Relaxed structures from a DFT study of the Pd3Si-terminated Fe2P-type Pd2Si(0001) / 7.4 F atoms per nm² / Pd3Si2-terminated Fe2P-type Pd2Si(0001) junction

They can include metastable forms and reference structures, such as a clean host or a free molecule. Learned potentials proposed many of the starting structures, and made any amorphous part.

The stack (F8Pd130Si65), relaxed in r2SCAN under constraints:
203
Lattice="11.2092 0 0 -5.6046 9.7074 0 0 0 39" pbc="T T F"
Si 7.473 0 6.5
Pd 1.868 0.689 6.5
Pd 5.267 1.274 6.5
Pd 9.679 1.274 6.5
Si 1.868 3.236 6.5
Pd 7.473 3.925 6.5
Pd -0.338 4.509 6.5
Pd 4.074 4.509 6.5
Si -3.736 6.472 6.5
Pd 1.868 7.16 6.5
Pd -1.531 7.745 6.5
Pd 5.267 7.745 6.5
Si 0 0 8.251
Si 3.736 0 8.251
Pd 7.473 1.713 8.251
Pd 0.385 2.379 8.251
Pd 3.352 2.379 8.251
Si -1.868 3.236 8.251
Si 5.605 3.236 8.251
Pd 1.868 4.949 8.251
Pd -2.253 5.615 8.251
Pd 5.989 5.615 8.251
Si 0 6.472 8.251
Si 3.736 6.472 8.251
Pd -3.736 8.185 8.251
Pd 0.385 8.851 8.251
Pd 3.352 8.851 8.251
Si 7.473 0 10.001
Pd 1.868 0.689 10.001
Pd 5.267 1.274 10.001
Pd 9.679 1.274 10.001
Si 1.868 3.236 10.001
Pd 7.473 3.925 10.001
Pd -0.338 4.509 10.001
Pd 4.074 4.509 10.001
Si -3.736 6.472 10.001
Pd 1.868 7.16 10.001
Pd -1.531 7.745 10.001
Pd 5.267 7.745 10.001
Si 3.717 0.003 11.717
Si 11.205 0.004 11.73
Pd 7.469 1.722 11.735
Si -1.86 3.242 11.722
Si 5.581 3.218 11.713
Pd 5.994 5.591 11.743
Si 3.741 6.462 11.725
Pd 3.342 8.866 11.731
Pd 0.394 2.387 11.758
Pd 3.319 2.361 11.761
Pd 1.888 4.924 11.797
Pd -2.23 5.625 11.777
Si 0.028 6.472 11.75
Pd -3.758 8.178 11.755
Pd 0.367 8.87 11.76
Si 7.453 0.033 13.507
Pd 1.844 0.681 13.53
Pd 9.657 1.29 13.458
Pd 5.314 1.351 13.532
Pd 7.468 3.901 13.53
Pd 4.167 4.362 13.533
Pd -0.35 4.484 13.546
Si 7.482 6.438 13.484
Pd 1.873 7.199 13.453
Pd 5.178 7.673 13.456
Pd -1.571 7.842 13.518
Si 1.85 3.195 13.601
Si 0.029 6.553 14.943
Pd -3.834 8.122 15.146
Si 5.536 9.698 15.126
Si 5.625 3.187 15.248
Si 9.289 3.284 15.2
Pd 1.917 5.025 15.164
Pd 6.019 5.639 15.199
Pd 3.337 8.843 15.191
Si 3.669 0.018 15.292
Pd 7.585 1.659 15.321
Pd 3.311 2.309 15.292
Pd 0.263 2.352 15.279
Pd -2.196 5.657 15.315
Pd 0.37 8.913 15.313
Si 3.787 6.458 15.398
Pd 7.32 3.947 16.949
Pd 4.328 4.351 16.899
Pd 2.003 7.196 16.891
Pd -1.761 8.054 16.907
Pd 1.437 0.419 16.951
Pd 5.265 7.707 17.009
Pd 5.49 1.529 17.102
Si 7.415 6.461 17.067
Pd 9.786 0.895 17.18
F 0.597 4.077 17.209
Si 1.93 9.676 17.198
F 2.366 2.565 17.844
F -0.248 6.293 17.807
F 2.396 4.913 18.432
Si 1.363 3.614 18.601
Pd 3.568 0.448 18.703
F -1.856 4.635 18.662
Si 5.678 3.251 18.761
Pd 0.376 8.93 18.792
Si 5.53 9.441 18.796
Pd 7.693 1.773 18.936
F 0.126 2.585 18.896
Pd 5.951 5.674 18.891
Pd -3.672 7.966 18.905
Pd 3.281 8.434 18.979
Si -0.936 5.831 19.182
F 0.334 4.841 19.648
F 2.012 3.265 20.095
Pd 5.409 1.524 20.546
Pd 1.328 0.686 20.625
Pd 4.188 4.125 20.595
Si 1.756 9.626 20.607
Pd 9.68 0.743 20.682
Si 3.619 6.442 20.725
Pd -1.573 7.311 20.736
Pd 1.385 7.259 20.727
Pd 5.47 7.892 20.721
Pd 7.039 3.934 20.79
Si 7.39 6.354 20.857
Si -2.011 9.701 20.933
Si 9.121 2.941 21.181
Pd -2.116 5.041 22.349
Pd 7.516 1.559 22.428
Si 5.422 3.1 22.413
Si -0.027 6.424 22.422
Si 5.508 9.653 22.441
Pd 3.327 1.832 22.512
Pd -0.145 2.458 22.51
Pd 2.249 5.298 22.529
Pd 5.516 5.703 22.488
Pd -3.518 8.349 22.452
Pd 3.321 8.3 22.506
Pd -0.118 9.024 22.457
Si 1.799 3.179 24.068
Pd 7.045 3.952 24.092
Pd 1.371 0.785 24.207
Pd 9.597 0.775 24.225
Si 9.311 3.173 24.23
Pd 4.05 4.013 24.21
Pd -0.038 4.71 24.177
Si 7.371 6.362 24.175
Pd -1.589 7.243 24.155
Pd 5.52 7.929 24.212
Pd 5.478 1.464 24.307
Si 3.636 6.41 24.255
Pd 1.352 7.304 24.264
Si -1.984 9.64 24.257
Si 1.739 9.641 24.342
Pd -2.303 5.106 25.922
Pd 5.56 5.701 25.934
Pd 3.249 1.935 25.976
Pd 7.722 1.914 25.977
Pd -0.091 2.488 25.955
Si 5.526 3.195 25.954
Pd 2.119 5.128 25.961
Si -0.121 6.386 25.95
Pd 3.318 8.345 25.973
Pd -3.487 8.358 25.954
Pd -0.172 8.934 25.987
Si 5.51 9.643 25.954
Pd 1.378 0.783 27.708
Pd 9.621 0.783 27.708
Pd 5.5 1.45 27.708
Si 1.763 3.163 27.708
Si 9.236 3.163 27.708
Pd 4.016 4.019 27.708
Pd 6.983 4.019 27.708
Pd -0.105 4.685 27.708
Si 3.631 6.398 27.708
Si 7.368 6.398 27.708
Pd -1.589 7.255 27.708
Pd 1.378 7.255 27.708
Pd 5.5 7.921 27.708
Si -1.973 9.634 27.708
Si 1.763 9.634 27.708
Pd 3.294 1.889 29.458
Pd 7.705 1.889 29.458
Pd -0.105 2.474 29.458
Si 5.5 3.163 29.458
Pd -2.311 5.125 29.458
Pd 2.101 5.125 29.458
Pd 5.5 5.71 29.458
Si -0.105 6.398 29.458
Pd -3.504 8.361 29.458
Pd 3.294 8.361 29.458
Pd -0.105 8.945 29.458
Si 5.5 9.634 29.458
Pd 1.378 0.783 31.209
Pd 9.621 0.783 31.209
Pd 5.5 1.45 31.209
Si 1.763 3.163 31.209
Si 9.236 3.163 31.209
Pd 4.016 4.019 31.209
Pd 6.983 4.019 31.209
Pd -0.105 4.685 31.209
Si 3.631 6.398 31.209
Si 7.368 6.398 31.209
Pd -1.589 7.255 31.209
Pd 1.378 7.255 31.209
Pd 5.5 7.921 31.209
Si -1.973 9.634 31.209
Si 1.763 9.634 31.209

The stack (F8Pd130Si65), relaxed in r2SCAN under constraints:
203
Lattice="11.2092 0 0 -5.6046 9.7074 0 0 0 39" pbc="T T F"
Si 7.473 0 6.5
Pd 1.868 0.689 6.5
Pd 5.267 1.274 6.5
Pd 9.679 1.274 6.5
Si 1.868 3.236 6.5
Pd 7.473 3.925 6.5
Pd -0.338 4.509 6.5
Pd 4.074 4.509 6.5
Si -3.736 6.472 6.5
Pd 1.868 7.16 6.5
Pd -1.531 7.745 6.5
Pd 5.267 7.745 6.5
Si 0 0 8.251
Si 3.736 0 8.251
Pd 7.473 1.713 8.251
Pd 0.385 2.379 8.251
Pd 3.352 2.379 8.251
Si -1.868 3.236 8.251
Si 5.605 3.236 8.251
Pd 1.868 4.949 8.251
Pd -2.253 5.615 8.251
Pd 5.989 5.615 8.251
Si 0 6.472 8.251
Si 3.736 6.472 8.251
Pd -3.736 8.185 8.251
Pd 0.385 8.851 8.251
Pd 3.352 8.851 8.251
Si 7.473 0 10.001
Pd 1.868 0.689 10.001
Pd 5.267 1.274 10.001
Pd 9.679 1.274 10.001
Si 1.868 3.236 10.001
Pd 7.473 3.925 10.001
Pd -0.338 4.509 10.001
Pd 4.074 4.509 10.001
Si -3.736 6.472 10.001
Pd 1.868 7.16 10.001
Pd -1.531 7.745 10.001
Pd 5.267 7.745 10.001
Pd 7.523 1.717 11.743
Pd 3.301 2.357 11.747
Si -1.853 3.235 11.737
Si 5.595 3.232 11.668
Si -0.003 6.481 11.695
Pd -3.687 8.177 11.736
Pd 3.334 8.821 11.745
Pd 0.353 8.916 11.736
Si -5.585 9.698 11.696
Pd 0.376 2.399 11.754
Pd 1.895 4.937 11.794
Pd -2.268 5.578 11.759
Pd 5.983 5.633 11.763
Si 3.727 0.019 11.909
Si 3.738 6.461 11.916
Pd 5.347 7.875 13.448
Pd 1.77 0.678 13.49
Pd 9.724 1.151 13.496
Pd 5.347 1.479 13.452
Pd 7.399 3.912 13.533
Pd 4.192 4.33 13.499
Pd -0.313 4.531 13.536
Si -3.719 6.49 13.515
Pd 1.668 7.206 13.45
Pd -1.457 7.64 13.461
Si 1.845 9.695 13.507
Si 1.86 3.201 13.588
Si 9.315 3.232 15.104
Pd 1.972 5.047 15.129
Si -0.005 6.549 15.146
Si 5.635 3.213 15.214
Pd 5.97 5.7 15.222
Pd -3.665 8.191 15.215
Pd 3.334 8.672 15.23
Pd 0.239 9.047 15.244
Si 5.565 9.65 15.191
Pd 7.601 1.633 15.261
Pd 3.293 2.32 15.31
Pd 0.3 2.367 15.252
Pd -2.241 5.561 15.275
Si 3.76 6.405 15.89
Si 3.664 0.208 16.186
Pd 7.371 3.883 16.942
Pd 1.624 7.23 16.898
Pd -1.537 7.701 16.854
Pd 1.404 0.501 17.045
Pd 4.393 4.275 16.957
Pd 9.78 0.886 17.108
Pd 5.513 1.573 17.067
Si 7.497 6.384 17.08
Pd 5.407 7.754 17.096
Si 1.919 9.678 17.074
F 1.483 4.952 17.693
F 0.247 3.01 17.793
F -0.857 5.462 18.343
Pd 3.551 0.579 18.698
F 2.774 3.284 18.662
Pd 0.351 8.943 18.742
Si 5.78 3.151 18.849
Si 1.231 3.763 18.81
Pd 6.168 5.557 18.9
Si -0.854 6.951 18.935
Pd 3.182 8.577 18.868
Si 5.503 9.44 18.862
Pd 7.645 1.604 18.966
Pd -3.506 7.901 18.966
F 3.301 5.819 19.281
F -1.344 3.592 19.625
F 1.008 2.621 19.983
F 0.971 4.86 19.961
Pd 5.418 1.322 20.649
Pd 1.326 0.498 20.722
Pd 9.666 0.63 20.748
Pd 4.201 3.851 20.747
Pd 1.192 7.186 20.699
Pd 5.422 7.737 20.665
Si 1.755 9.5 20.704
Si 9.242 2.938 20.945
Pd 7.032 3.774 20.883
Si 7.357 6.179 20.947
Si 3.585 6.274 20.857
Si -2.034 9.525 20.948
Pd -1.677 7.148 21.049
Pd 3.199 8.188 22.441
Pd 7.546 1.445 22.516
Si 5.436 2.92 22.51
Pd -2.121 4.78 22.489
Pd 5.482 5.579 22.514
Si -0.058 6.218 22.529
Si 5.424 9.489 22.505
Pd 3.296 1.668 22.572
Pd -0.302 2.337 22.63
Pd 2.227 5.205 22.56
Pd -3.66 8.189 22.578
Pd -0.143 8.893 22.6
Si 1.759 3.009 24.113
Pd 6.982 3.837 24.191
Si 7.298 6.247 24.249
Pd -1.645 7.088 24.216
Pd 1.307 0.644 24.269
Pd 9.544 0.585 24.317
Si 9.256 3.016 24.348
Pd 4.002 3.868 24.261
Pd -0.035 4.557 24.295
Pd 1.32 7.158 24.344
Pd 5.392 7.776 24.291
Si -2.036 9.489 24.284
Pd 5.444 1.335 24.386
Si 3.57 6.249 24.389
Si 1.692 9.506 24.408
Pd 3.201 1.791 26.045
Pd -0.147 2.334 26.038
Si 5.469 3.056 26.037
Pd -2.345 4.968 25.999
Pd 5.499 5.557 26.023
Si -0.168 6.256 26.031
Pd -3.546 8.208 26.015
Pd -0.228 8.795 26.049
Si 5.47 9.493 26.035
Pd 7.684 1.78 26.055
Pd 2.091 4.99 26.057
Pd 3.251 8.205 26.089
Pd 1.335 0.64 27.789
Pd 9.578 0.64 27.789
Pd 5.456 1.306 27.789
Si 1.72 3.019 27.789
Si 9.193 3.019 27.789
Pd 3.973 3.876 27.789
Pd 6.94 3.876 27.789
Pd -0.148 4.542 27.789
Si 3.588 6.255 27.789
Si 7.325 6.255 27.789
Pd -1.632 7.112 27.789
Pd 1.335 7.112 27.789
Pd 5.456 7.778 27.789
Si -2.016 9.491 27.789
Si 1.72 9.491 27.789
Pd 3.251 1.746 29.54
Pd 7.662 1.746 29.54
Pd -0.148 2.331 29.54
Si 5.456 3.019 29.54
Pd -2.354 4.982 29.54
Pd 2.058 4.982 29.54
Pd 5.456 5.566 29.54
Si -0.148 6.255 29.54
Pd -3.547 8.218 29.54
Pd 3.251 8.218 29.54
Pd -0.148 8.802 29.54
Si 5.456 9.491 29.54
Pd 1.335 0.64 31.29
Pd 9.578 0.64 31.29
Pd 5.456 1.306 31.29
Si 1.72 3.019 31.29
Si 9.193 3.019 31.29
Pd 3.973 3.876 31.29
Pd 6.94 3.876 31.29
Pd -0.148 4.542 31.29
Si 3.588 6.255 31.29
Si 7.325 6.255 31.29
Pd -1.632 7.112 31.29
Pd 1.335 7.112 31.29
Pd 5.456 7.778 31.29
Si -2.016 9.491 31.29
Si 1.72 9.491 31.29

The stack (F8Pd130Si65), relaxed in r2SCAN under constraints:
203
Lattice="11.2092 0 0 -5.6046 9.7074 0 0 0 39" pbc="T T F"
Si 7.473 0 6.5
Pd 1.868 0.689 6.5
Pd 5.267 1.274 6.5
Pd 9.679 1.274 6.5
Si 1.868 3.236 6.5
Pd 7.473 3.925 6.5
Pd -0.338 4.509 6.5
Pd 4.074 4.509 6.5
Si -3.736 6.472 6.5
Pd 1.868 7.16 6.5
Pd -1.531 7.745 6.5
Pd 5.267 7.745 6.5
Si 0 0 8.251
Si 3.736 0 8.251
Pd 7.473 1.713 8.251
Pd 0.385 2.379 8.251
Pd 3.352 2.379 8.251
Si -1.868 3.236 8.251
Si 5.605 3.236 8.251
Pd 1.868 4.949 8.251
Pd -2.253 5.615 8.251
Pd 5.989 5.615 8.251
Si 0 6.472 8.251
Si 3.736 6.472 8.251
Pd -3.736 8.185 8.251
Pd 0.385 8.851 8.251
Pd 3.352 8.851 8.251
Si 7.473 0 10.001
Pd 1.868 0.689 10.001
Pd 5.267 1.274 10.001
Pd 9.679 1.274 10.001
Si 1.868 3.236 10.001
Pd 7.473 3.925 10.001
Pd -0.338 4.509 10.001
Pd 4.074 4.509 10.001
Si -3.736 6.472 10.001
Pd 1.868 7.16 10.001
Pd -1.531 7.745 10.001
Pd 5.267 7.745 10.001
Si 3.735 0.012 11.727
Pd 3.322 2.378 11.713
Si -1.836 3.223 11.686
Si 5.606 3.229 11.687
Si -0.001 6.488 11.719
Pd -3.707 8.158 11.724
Pd 3.331 8.847 11.744
Pd 0.372 8.908 11.727
Si -5.591 9.696 11.714
Pd 7.515 1.729 11.762
Pd 0.397 2.375 11.805
Pd 1.89 4.945 11.793
Pd -2.249 5.569 11.795
Pd 5.981 5.629 11.759
Si 3.735 6.476 11.921
Pd 1.71 7.219 13.441
Pd 5.319 7.907 13.447
Si 7.461 0.007 13.531
Pd 2.038 0.631 13.472
Pd 5.309 1.383 13.464
Pd 4.209 4.32 13.489
Si 7.448 6.444 13.5
Pd -1.499 7.757 13.462
Pd 9.697 1.164 13.553
Si 1.944 3.249 13.582
Pd 7.337 3.902 13.607
Pd -0.269 4.544 13.603
Si -1.821 3.218 14.988
Pd 0.455 2.281 15.128
Si 0.004 6.544 15.099
Si 5.61 3.176 15.236
Pd 2.027 5.114 15.191
Pd -2.287 5.607 15.235
Pd 5.879 5.738 15.232
Pd -3.702 8.111 15.173
Si 5.569 9.649 15.213
Pd 7.556 1.643 15.319
Pd 3.315 2.324 15.315
Pd 3.308 8.702 15.282
Pd 0.313 8.989 15.266
Si 3.681 0.035 15.445
Si 3.711 6.474 16.213
F -1.539 3.21 16.641
Pd 1.641 0.449 16.914
Pd 4.323 4.252 16.935
Pd 1.559 7.275 17.019
Pd -1.613 7.753 16.965
Pd 5.423 1.46 17.146
Pd 7.118 3.97 17.053
Si 7.421 6.468 17.077
Pd 5.464 7.883 17.06
Si 1.852 9.674 17.25
Pd 9.819 0.716 17.279
F -0.184 5.171 17.455
F 0.578 2.865 17.912
F 2.437 4.551 18.4
Si -0.287 6.404 18.557
F 2.776 2.049 18.669
Si 5.675 3.235 18.826
Pd -2.57 5.554 18.844
Pd 7.681 1.692 18.93
Si 1.748 3.225 18.855
Pd 0.15 8.808 18.905
Si 5.638 9.477 18.914
Pd 5.754 5.727 18.953
Pd -3.513 8.204 18.973
Pd 3.404 8.243 18.981
F -1.106 3.613 19.51
F 0.575 5.458 19.609
F 1.403 3.281 20.376
Pd 5.448 1.431 20.516
Pd 9.746 0.69 20.637
Si 1.826 9.595 20.558
Pd 7.159 3.894 20.726
Pd 4.278 4.047 20.712
Si 3.766 6.386 20.687
Pd -1.454 7.231 20.722
Si -1.903 9.559 20.671
Pd 1.436 0.616 20.752
Si 9.349 3.016 20.824
Pd 1.525 7.282 20.798
Pd 5.61 7.848 20.79
Si 7.516 6.31 20.886
Pd 7.659 1.51 22.389
Si 5.596 2.99 22.419
Pd -1.992 4.937 22.353
Si 0.038 6.363 22.44
Pd 3.467 1.701 22.48
Pd -0.224 2.424 22.525
Pd 2.366 5.262 22.531
Pd 5.733 5.642 22.525
Pd -3.38 8.293 22.523
Pd 3.434 8.265 22.541
Pd -0.117 8.955 22.467
Si 5.554 9.615 22.481
Si 1.929 3.118 23.944
Pd 7.171 3.885 24.132
Pd 1.458 0.771 24.183
Pd 4.174 3.939 24.171
Pd 0.103 4.642 24.193
Si 3.754 6.349 24.247
Si 7.485 6.306 24.22
Pd -1.476 7.152 24.208
Pd 5.63 7.874 24.241
Si -1.882 9.576 24.223
Pd 9.693 0.707 24.285
Pd 5.613 1.396 24.297
Si -1.791 3.12 24.295
Pd 1.458 7.255 24.252
Si 1.851 9.586 24.291
Pd -2.169 5.036 25.947
Pd 5.653 5.634 25.939
Pd 7.824 1.839 26.005
Pd 3.375 1.866 25.964
Pd 0.017 2.435 25.976
Si 5.627 3.127 25.955
Pd 2.268 5.088 25.957
Si 0.025 6.326 25.961
Pd -3.354 8.345 25.953
Pd 3.429 8.27 25.994
Pd -0.044 8.883 25.993
Si 5.642 9.592 25.964
Pd 1.505 0.726 27.714
Pd 9.747 0.726 27.714
Pd 5.626 1.393 27.714
Si 1.889 3.106 27.714
Si 9.362 3.106 27.714
Pd 4.142 3.962 27.714
Pd 7.109 3.962 27.714
Pd 0.021 4.628 27.714
Si 3.758 6.341 27.714
Si 7.494 6.341 27.714
Pd -1.462 7.198 27.714
Pd 1.505 7.198 27.714
Pd 5.626 7.864 27.714
Si -1.847 9.577 27.714
Si 1.889 9.577 27.714
Pd 3.42 1.832 29.465
Pd 7.832 1.832 29.465
Pd 0.021 2.417 29.465
Si 5.626 3.106 29.465
Pd -2.185 5.068 29.465
Pd 2.227 5.068 29.465
Pd 5.626 5.653 29.465
Si 0.021 6.341 29.465
Pd -3.378 8.304 29.465
Pd 3.42 8.304 29.465
Pd 0.021 8.888 29.465
Si 5.626 9.577 29.465
Pd 1.505 0.726 31.215
Pd 9.747 0.726 31.215
Pd 5.626 1.393 31.215
Si 1.889 3.106 31.215
Si 9.362 3.106 31.215
Pd 4.142 3.962 31.215
Pd 7.109 3.962 31.215
Pd 0.021 4.628 31.215
Si 3.758 6.341 31.215
Si 7.494 6.341 31.215
Pd -1.462 7.198 31.215
Pd 1.505 7.198 31.215
Pd 5.626 7.864 31.215
Si -1.847 9.577 31.215
Si 1.889 9.577 31.215

The stack (F8Pd130Si65), relaxed in r2SCAN under constraints:
203
Lattice="11.2092 0 0 -5.6046 9.7074 0 0 0 39" pbc="T T F"
Si 7.473 0 6.5
Pd 1.868 0.689 6.5
Pd 5.267 1.274 6.5
Pd 9.679 1.274 6.5
Si 1.868 3.236 6.5
Pd 7.473 3.925 6.5
Pd -0.338 4.509 6.5
Pd 4.074 4.509 6.5
Si -3.736 6.472 6.5
Pd 1.868 7.16 6.5
Pd -1.531 7.745 6.5
Pd 5.267 7.745 6.5
Si 0 0 8.251
Si 3.736 0 8.251
Pd 7.473 1.713 8.251
Pd 0.385 2.379 8.251
Pd 3.352 2.379 8.251
Si -1.868 3.236 8.251
Si 5.605 3.236 8.251
Pd 1.868 4.949 8.251
Pd -2.253 5.615 8.251
Pd 5.989 5.615 8.251
Si 0 6.472 8.251
Si 3.736 6.472 8.251
Pd -3.736 8.185 8.251
Pd 0.385 8.851 8.251
Pd 3.352 8.851 8.251
Si 7.473 0 10.001
Pd 1.868 0.689 10.001
Pd 5.267 1.274 10.001
Pd 9.679 1.274 10.001
Si 1.868 3.236 10.001
Pd 7.473 3.925 10.001
Pd -0.338 4.509 10.001
Pd 4.074 4.509 10.001
Si -3.736 6.472 10.001
Pd 1.868 7.16 10.001
Pd -1.531 7.745 10.001
Pd 5.267 7.745 10.001
Si 3.732 0.017 11.707
Pd 3.323 2.386 11.734
Si -1.857 3.232 11.747
Si 5.608 3.249 11.698
Pd 1.881 4.948 11.744
Pd 5.994 5.652 11.742
Si 0.001 6.478 11.702
Pd 3.329 8.816 11.731
Pd 0.362 8.882 11.741
Si -5.591 9.689 11.713
Pd 7.507 1.717 11.788
Pd 0.367 2.39 11.789
Pd -2.245 5.588 11.775
Pd -3.683 8.157 11.751
Si 3.738 6.468 11.92
Pd 1.911 0.663 13.442
Pd 5.272 1.329 13.446
Pd 4.166 4.44 13.432
Pd 9.735 1.09 13.548
Si 1.856 3.322 13.53
Pd 7.408 3.968 13.529
Si 7.459 6.44 13.533
Pd 1.692 7.136 13.464
Pd -1.47 7.63 13.547
Pd 5.313 7.894 13.452
Si 1.905 9.631 13.505
Pd -0.265 4.589 13.607
Si 3.745 0.021 15.039
Pd 7.472 1.692 15.149
Pd 3.346 2.419 15.142
Pd 0.416 2.298 15.184
Si 9.347 3.162 15.155
Si 5.638 3.29 15.155
Pd -3.726 8.143 15.196
Pd 0.37 8.946 15.217
Pd 2.038 5.047 15.331
Pd -2.252 5.508 15.343
Pd 5.856 5.746 15.307
Si 0.014 6.469 15.272
Pd 3.321 8.628 15.342
Si 5.579 9.641 15.277
Si 3.701 6.462 16.33
Pd 9.546 1.239 16.793
Pd 2.355 0.541 16.905
Pd -1.537 7.743 16.881
Pd 5.389 1.471 16.957
Pd 7.216 3.889 16.96
Si 7.367 0.034 17.117
Pd 4.285 4.23 17.105
Si -3.714 6.502 17.076
Pd 1.536 7.278 17.055
Pd 5.459 7.963 17.13
Si 2.273 2.963 17.182
F 0.883 3.673 17.546
F 0.284 1.235 18.197
F -1.694 5.353 18.614
Si -0.758 6.651 18.795
Pd 3.249 8.802 18.831
Pd 7.567 1.649 18.86
Pd 3.587 2.044 18.923
F -1.194 2.998 18.92
Si 5.745 3.243 18.906
Pd 6.143 5.702 18.861
Pd -0.007 8.986 18.916
F 0.625 5.807 18.961
Pd -3.561 8.213 18.955
Si 5.548 9.524 18.995
F 3.188 5.778 19.402
F 1.06 3.392 20.04
Si -0.457 2.963 20.348
Si 3.629 0.107 20.381
Si 7.5 0.019 20.745
Pd 5.577 1.45 20.75
Pd 5.395 7.804 20.713
Pd 1.391 0.615 20.837
Pd 7.097 3.929 20.831
Si 7.391 6.375 20.846
Pd 1.366 7.402 20.82
Pd 9.782 0.813 20.859
Pd 4.126 3.923 20.91
F -1.063 4.366 20.87
Si 3.561 6.315 20.935
Pd -1.57 7.48 20.861
Si 5.586 3.083 22.527
Pd 5.589 5.683 22.539
Pd 3.289 8.372 22.549
Pd 3.425 1.631 22.559
Pd 7.69 1.699 22.604
Pd 2.179 5.293 22.62
Pd -2.417 5.408 22.643
Si -0.056 6.514 22.558
Pd -3.593 8.16 22.622
Si 5.529 9.521 22.591
Pd -0.012 2.322 22.702
Pd -0.007 9.045 22.678
Si 1.821 3.117 24.1
Si 9.289 3.138 24.12
Pd 4.062 3.97 24.242
Pd -0.079 4.689 24.217
Pd 1.456 0.688 24.347
Pd 7.045 3.977 24.278
Si -1.896 9.653 24.334
Pd 9.651 0.724 24.364
Pd 5.548 1.489 24.425
Si 3.643 6.341 24.384
Si 7.407 6.385 24.397
Pd -1.508 7.316 24.383
Pd 1.42 7.281 24.41
Pd 5.472 7.865 24.372
Si 1.797 9.646 24.415
Pd -0.041 2.484 26.038
Pd 2.116 5.026 26.033
Pd -2.252 5.089 26.049
Pd 3.295 1.923 26.082
Pd 7.79 1.915 26.099
Si 5.542 3.183 26.077
Pd 5.538 5.663 26.073
Si -0.062 6.336 26.066
Pd -3.477 8.305 26.103
Pd 3.334 8.344 26.137
Pd -0.06 8.95 26.129
Si 5.554 9.635 26.079
Pd 1.424 0.767 27.825
Pd 9.667 0.767 27.825
Pd 5.545 1.433 27.825
Si 1.809 3.146 27.825
Si 9.282 3.146 27.825
Pd 4.062 4.003 27.825
Pd 7.029 4.003 27.825
Pd -0.059 4.669 27.825
Si 3.677 6.382 27.825
Si 7.414 6.382 27.825
Pd -1.543 7.239 27.825
Pd 1.424 7.239 27.825
Pd 5.545 7.905 27.825
Si -1.927 9.618 27.825
Si 1.809 9.618 27.825
Pd 3.34 1.873 29.576
Pd 7.751 1.873 29.576
Pd -0.059 2.458 29.576
Si 5.545 3.146 29.576
Pd -2.265 5.109 29.576
Pd 2.147 5.109 29.576
Pd 5.545 5.693 29.576
Si -0.059 6.382 29.576
Pd -3.458 8.344 29.576
Pd 3.34 8.344 29.576
Pd -0.059 8.929 29.576
Si 5.545 9.618 29.576
Pd 1.424 0.767 31.326
Pd 9.667 0.767 31.326
Pd 5.545 1.433 31.326
Si 1.809 3.146 31.326
Si 9.282 3.146 31.326
Pd 4.062 4.003 31.326
Pd 7.029 4.003 31.326
Pd -0.059 4.669 31.326
Si 3.677 6.382 31.326
Si 7.414 6.382 31.326
Pd -1.543 7.239 31.326
Pd 1.424 7.239 31.326
Pd 5.545 7.905 31.326
Si -1.927 9.618 31.326
Si 1.809 9.618 31.326
